DFT results

[r2SCAN+rVV10 shifted to the HSE06 gap] CsTlInCl3 (C2/m): long-wavelength refractive index = 2.07, electronic contribution to the dielectric constant = 4.29, real refractive index (589 nm) = 2.24, long-wavelength Δn = 0.084, Δn(589 nm) = 0.151, E_onset (direct absorption, α = 1/μm) = 2.38 eV
[r2SCAN meta-GGA] CMoTa (P4/nmm, tetragonal): Ta 5d contribution to N(E_F) in states per eV per Ta atom = 0.49, Mo 4d contribution to N(E_F) in states per eV per Mo atom = 0.91, C 2p contribution to N(E_F) in states per eV per C atom = 0.20
[r2SCAN meta-GGA] Sc2CoPt (Fm-3m): interband ε_2 at 3 eV = 9.3, interband ε_2 at 5 eV = 11
[r2SCAN meta-GGA] Ag2F6Li2Mg (C2/m, monoclinic): E_form = -2.58 eV per atom
[r2SCAN+U+rVV10 shifted to the HSE06 gap] Tl2MnTeO6 (P-31c): refractive index perpendicular to the c axis at 589 nm = 2.51, n_c(589 nm) = 2.38
[r2SCAN meta-GGA] Au3Hf5 (P4/mmm, tetragonal): E_form = -0.45 eV per atom
[r2SCAN+rVV10] Ag5SiTe6 (C2/m): density of states at the Fermi energy including spin-orbit interaction = 0.45 per eV per atom
[r2SCAN + spin-orbit coupling] Br4InNaSr (Imma, orthorhombic): SOC-induced valence-band spin splitting = 0.00 meV, spin-splitting coefficient α_VB = 0.00 eV Å, conduction band spin-splitting energy = 0.00 meV, spin-splitting parameter α of the conduction band = 0.00 eV Å